DFT results

LiFe5As4 in C2/m / r2SCAN / total magnetic moment per atom: 0.00 Bohr magnetons per atom
tetragonal MnSrGe in P4/nmm, No. 129 / r2SCAN+rVV10 / density ρ: 5.02 g/cm³ / ΔE vs. competing phases: -62 meV atom⁻¹ / cohesive energy: 3.74 eV per atom
monoclinic BeMn15Ca7BaP16 in Cm, No. 8 / r2SCAN / density ρ: 3.68 g/cm³ / ΔE vs. competing phases: 32 meV atom⁻¹ / cohesive energy: 4.03 eV per atom
monoclinic TlRhO4H2 in Pc, No. 7 / r2SCAN+rVV10 / modulus of elasticity in shear: 33 GPa / Young's modulus (Y): 88 GPa
hexagonal PbZrScYB3N in P-6m2, No. 187 / PBEsol / modulus of elasticity in shear: 93 GPa / Young's modulus (Y): 226 GPa
monoclinic In2Au15Cu2Nb(101) in C2/m, No. 12 / r2SCAN / work function: 4.56 eV
tetragonal Li8Zn4GaGe2VS16 in P-42m, No. 111 / r2SCAN+rVV10 / atomic volume: 19.5 Å³/atom
Mg3VS4 in R-3m / r2SCAN+rVV10 / E_form: -1.57 eV per atom
trigonal Sn2HgCaAs2 in P-3m1, No. 164 / r2SCAN+rVV10 / modulus of elasticity in shear: 23 GPa / Young's modulus (Y): 57 GPa
orthorhombic AlKOS in Cmce, No. 64 / r2SCAN / EST(h⁺): 0.42 eV / STH level depth: 1.15 eV
tetragonal TiBa4O6 in I4/mmm, No. 139 / r2SCAN / bulk modulus: 96 GPa
MgZnO2 in P4/mmm / r2SCAN / density ρ: 5.29 g/cm³ / ΔE vs. competing phases: 45 meV atom⁻¹
CsCaYTe3 in P21/m / r2SCAN+rVV10 / bulk modulus: 33 GPa
NaMg4Ta4WRu2 in P4/mmm / r2SCAN / E_form: -0.16 eV per atom
monoclinic Y2LiRbGe2S6 in P21/m, No. 11 / r2SCAN+rVV10 / density ρ: 3.36 g/cm³ / ΔE vs. competing phases: 90 meV atom⁻¹ / cohesive energy: 4.63 eV per atom
tetragonal AlMgRb2Ge2(001) in P-4m2, No. 115 / r2SCAN / r2SCAN molecular adsorption energy of H2O: -0.61 eV
orthorhombic Ta2ZrC in Cmmm, No. 65 / r2SCAN / density ρ: 11.87 g/cm³ / ΔE vs. competing phases: 67 meV atom⁻¹ / cohesive energy: 7.78 eV per atom / Fermi-level density of states: 0.55 per eV per atom
TiNb3Al8 in I4/mmm / r2SCAN / total magnetic moment per atom: 0.00 Bohr magnetons per atom
ThAl4C4 in I4/m / HSE06 / calculated bandgap: 0.41 eV
Ti8Al4CN3 in P-3m1, (01-12) surface / r2SCAN / work function: 3.84 eV
pyrochlore Sc2Si2O7 in Fd-3m, No. 227 / DD-RSH-CAM / calculated energy by which the lowest direct gap exceeds the band gap with the DD-RSH-CAM functional: 0.11 eV
C11b NbSi2(110) in I4/mmm, No. 139, slab: large / RPBE / DFT-RPBE adsorption energy E_ads of H: -0.05 eV
cubic In2CaO4 in Fd-3m, No. 227 / HSE06 / E_form: -2.04 eV per atom
Zn3AsTe2 in Cmc21 / r2SCAN+rVV10 / atomic volume: 25.7 Å³/atom